Simulation summary

With ωB97X, we obtain for Cu4CoSn2S7 (space group C2) (remark: not the ground state) a magnetization M of 0.21 μB/atom.
Calculations on SrHg2Ga2 (space group P4/nmm) (-1% equibiaxial strain in (110)) with DFT-r2SCAN yield a lattice strain perpendicular to the (110) planes of 0.885 %.
Calculations on CaY2Au2AgIn3 (space group Ima2) with DFT-PBEsol yield a volume of 22.4 Å³/atom.
With DFT-r2SCAN, we obtain for Ca2PdAu3In2 (space group P3m1) (at 4 gigapascals) an electronic density of states near the Fermi level (within about 0.2 eV) of 0.447 states/eV per atom.
With r²SCAN-L, we obtain for Sc6In2N (space group Fm-3m) (+1.5% equibiaxial strain in (111)) a volume of 20.7 Å³/atom.
Calculations on ZrCoGa2 (space group Cmcm) with vdW-DF2 yield an enthalpy of formation of -0.34 eV atom⁻¹.
With r²SCAN+rVV10, we obtain for Ge2SiC (space group R-3m) an electronic density of states near the Fermi level (within about 0.2 eV) of 0.188 states/eV per atom.
With vdW-DF2, we obtain for HgPb3Se2Te2 (space group Cmmm) (+2.4% equibiaxial strain in (010)) a mean biaxial stress (tension positive) of 1.798 GPa.
Calculations on LaAuInGa2 (space group Imm2) with DFT-PBEsol yield a calculated VBM–CBM gap of 0.00 eV.
With HSE06@PBE, we obtain for Al4PAs3 (space group Amm2) a calculated min. direct gap of 2.072 eV.
Calculations on C2H6Hg2O6S2 (space group C2/c) (at 6 GPa) with r²SCAN+D3(BJ) yield a conduction-band effective mass of 0.74 m₀.
With HSE06+D3(BJ), we obtain for C4H4I2ZnN2 (space group Imma) (at 6 gigapascals) a conduction-band effective mass of 0.87 m₀.
With rVV10, we obtain for SiH3F2NOS (space group P-1) (at 0.5 GPa) (remark: doubtful) a hole effective mass (harmonic mean over directions) of 5.145 m₀.
With DFT-r2SCAN, we obtain for Zr4AsP3 (space group Pm-3m) a softest optical mode frequency at q = 0 (negative if unstable) of 95.68 1/cm.
With WC, we obtain for AuSb3O6 (space group P2/m) a volume of 14.8 Å³/atom.
Calculations on Nb2V3Mo (space group R-3m) (on the lattice of Nb2Cr3Mo) with HISS yield an electronic density of states near the Fermi level (within about 0.2 eV) of 0.307 states/eV per atom.